Calculated properties

According to r²SCAN, ZrMoSi (Pmmn) has a shortest Mo–Si bond length of 2.57 Å and a shortest Zr–Si bond length of 2.77 Å.
According to r²SCAN, TlAgCaF6 (P42nm) has a shortest Tl–F bond length of 2.17 Å, a shortest Ca–F bond length of 2.24 Å and a shortest Ag–F bond length of 2.37 Å.